First-principles data

MgCdZn2Se4 (Cm), (010) surface, 4.1 Å film | DFT-HSE06 | ionization energy 6.5 eV